Calculated properties

Y4SnPTe2 [Imma], ordering with C2/m symmetry, 62% of pairs unlike; MVS; near-Fermi-level density of states (DOS, window half-width ≈ 0.4 eV) 0.249 states/eV per atom
CaGa4O7 [C2/c], uniaxial strain ∥ [010]: +1.5%, transverse dimensions constant; GLLB-SC (remark: doubtful); hole conductivity effective mass (directional harmonic mean) 2.109 m₀
MgAg2GeSe4 [P1]; MS1; theoretical Eg 0.43 eV
Hf3Ru2Ni [I4/mmm], ordering with I4/mmm symmetry, 67% of pairs unlike; HSEsol (remark: doubtful: it includes the strain energy of another functional's geometry); E − E(P4/mmm ordering) 14.39 meV atom⁻¹